Simulation summary

Calculations on MgZnSSe (space group P-4m2) with PBEsol yield a calculated band gap of 2.03 eV. Experiment gives Mg2GeO4 (spinel, Fd-3m) an optical gap of 5.1 eV (film, spectroscopic ellipsometry). Calculations on Mg2GeO4 (space group Imma) (at 16 GPa) with HSE06 yield a calculated band gap of 5.35 eV. Calculations on Fr2MoCuI6 (space group Fm-3m) (at 1 GPa) with HSE06 (remark: not the ground state) yield a calculated band gap of 1.42 eV. With mBEEF, we obtain for ordered PdIn₀.₅Al₀.₅ (space group P4/mmm) a calculated band gap of 0.00 eV. Measurements on ZnGeN2 (Pna21) find a band gap of 3.4 eV (vapor-liquid-solid grown, photoluminescence). With PBE0, we obtain for chalcopyrite ZnGeN₂ (-1% biaxial strain in the (001) plane) a calculated band gap of 3.76 eV. With BLYP, we obtain for CdCN₂ (space group R3̄m) a calculated band gap of 2.14 eV. With HSE06, we obtain for intermetallic Ni₂CuAl₃ (space group Cmmm) (at 5 GPa) a calculated band gap of 0.00 eV. Calculations on intermetallic Ta₄FeCo (space group I422) with PBEsol yield a calculated band gap of 0.00 eV. Calculations on intermetallic RuPb (space group Pm3̄m) (on the lattice of RuSn) with WC yield a calculated band gap of 0.00 eV. Calculations on NaAgCdGeSe₄ (space group I4̄) with DD-RSH-CAM yield a calculated band gap of 2.34 eV. With PBEsol, we obtain for intermetallic SrCaZnGa (space group Amm2) a calculated band gap of 0.00 eV. With RS-DDH, we obtain for NaSrAt₃ (space group P6₃/mmc) (at 3 GPa) a calculated band gap of 2.91 eV. Calculations on lead mercury tin selenide (Pb₂HgSn₃Se₆) (space group C2/m) with ωB97X yield a calculated band gap of 4.40 eV. With PBEsol, we obtain for titanium aluminum boride (TiAlB₄) (space group P6/mmm) (2 + 2 superlattice) a calculated band gap of 0.00 eV. With PBEsol, we obtain for CdInPSe (space group R3m) a calculated band gap of 0.46 eV. Calculations on ZnSnF6 (space group Fm-3m) with HSE06 yield a calculated band gap of 5.94 eV. With HSE06, we obtain for Y₂CN₂O₂ (space group P3̄m1) (+3% biaxial strain in the (0001) plane, other dimensions held) a calculated band gap of 4.96 eV. Calculations on cesium platinum hydride (CsPtH₂) (space group Cmcm) (on the lattice of FrPtH2) with PBEsol+SOC yield a calculated band gap of 0.00 eV. Calculations on vanadium zinc nitride (V₂ZnN) (space group R3̄m) with HSE06 yield a calculated band gap of 0.00 eV. Calculations on CaNi4O8 (space group R-3m) (-1.5% uniaxial strain along [0001], other dimensions held) with HISS yield a calculated band gap of 2.27 eV. Calculations on ordered WSe₁.₅Te₀.₅ (space group P3m1) (+1.5% biaxial strain in the (0001) plane) with optB88-vdW yield a calculated band gap of 0.52 eV. With LDA, we obtain for ordered Si₀.₈₇₅Sn₀.₁₂₅ (space group I4̄2m) a calculated band gap of 0.32 eV. Calculations on Ag₂ZnSiO₄ (space group Pc) (+1% uniaxial strain along [001]) with HSE12 yield a calculated band gap of 2.74 eV. With HISS, we obtain for In4AlAs3Sb2 (space group Imm2) a calculated band gap of 0.83 eV. Calculations on Sr₆Se₃TeS₂ (space group C2/m) with r2SCAN0 yield a calculated band gap of 3.88 eV. With LDA, we obtain for 1T-VS₂ (+1.2% uniaxial strain along [11-20]) a calculated band gap of 0.00 eV. Calculations on magnesium iridium platinum silicide (Mg₄IrPtSi₂) (space group P6̄m2) with LDA yield a calculated band gap of 0.00 eV. With HSE06, we obtain for ordered CdS₀.₇₅Se₀.₂₅ (space group I4/mmm) a calculated band gap of 0.84 eV. Calculations on ordered Mg₀.₂Zn₀.₈Se (space group R3m) with B3LYP+SOC yield a calculated band gap of 2.37 eV. Calculations on NbMo2Ru (space group Ama2) with vdW-DF-cx yield a calculated band gap of 0.00 eV. Calculations on Cd2MnI6 (space group P-31m) (on the lattice of Ca2MnI6) with HISS yield a calculated band gap of 3.57 eV. With GW (G₀W₀@r2SCAN), we obtain for Mg2Cd4S3Se3 (space group Cm) a calculated band gap of 1.41 eV.